Calculated properties

## Y4CuAg in P4/mmm, tetragonal
DFT (r2SCAN) results
per-atom electron population of the occupied Y(4d) states: 2.1
barycentre of the filled part of the Y 4d band referenced to the Fermi energy: -1.38 eV
per-atom electron population of the occupied Cu(3d) states: 9.7
barycentre of the filled part of the Cu 3d band referenced to the Fermi energy: -3.16 eV
per-atom electron population of the occupied Ag(4d) states: 9.7
barycentre of the filled part of the Ag 4d band referenced to the Fermi energy: -5.30 eV

## PdSe2 (palladium diselenide) in R-3m, rhombohedral
r2SCAN+rVV10 results
ρλ product along the least favorable axis: 36.9 ×10⁻¹⁶ Ω m²

## Sr3Pt3Al2 in Pnma, orthorhombic
DFT (r2SCAN) results
volume per atom: 24 Å³/atom

## Hg3PF6 in P-31m
DFT (r2SCAN) results
intraband plasma frequency: 5.82 eV
rms band velocity at the Fermi level: 16.4 ×10⁵ m/s
ρ0 × λ: 23.8 ×10⁻¹⁶ Ω m²
plasma frequency along the direction where it is lowest: 0.08 eV
maximum plasma frequency: 7.13 eV
electrical resistivity times electron mean free path (ρ·λ) for transport along the best axis: 15.9 ×10⁻¹⁶ Ω m²

## Pd6Zn5Al in Immm, orthorhombic
DFT (r2SCAN) results
ΔEf: -0.6 eV per atom

## Ag2ScAlO4 in P-3m1, trigonal
hybrid DFT (HSE06) results
calculated min. direct gap: 3.91 eV
calculated energy gap including spin-orbit interaction: 2.95 eV

## MgHf5Ru6 in Immm
DFT (r2SCAN) results
volume per atom: 16 Å³/atom

## In2SiF6 in Fm-3m, cubic
hybrid DFT (HSE06) results
calculated min. direct gap: 4.69 eV
calculated energy gap including spin-orbit interaction: 4.66 eV